DFT results

low-density amorphous InGaZnO₄ (5.24 g/cm³), H that isn't a hydroxyl's at an O vacancy holding one H (charge 0; with one electron trapped on metals) by HSE06 on r2SCAN geometries (remark: not checked against measurements; a learned potential made the glass; such forms are almost never the stable ones; some sites may ionize in a larger cell; some sites aren't minima in HSE06) -> mean ¹H Fermi contact hyperfine coupling across 14 sites 48 MHz, lowest ¹H A_iso among 14 sites 4 MHz, A_iso(¹H) (maximum of 14 sites) 138 MHz, 1σ scatter of the ¹H Fermi contact coupling over 14 sites 42 MHz
formation of NH₂* and H* from NH₃* on the Mo(110) slab with Cp preadsorbed at a surface density of 2.3 nm⁻², surface cell area 1.75 nm² by harmonic transition-state theory on rev-vdW-DF2 (remark: this method missed its lab check on clean surfaces' barriers; any barrier to entering the layer is left out) -> log10 of the reactive sticking coefficient at 300 °C, neglecting site blocking by the layer -0.7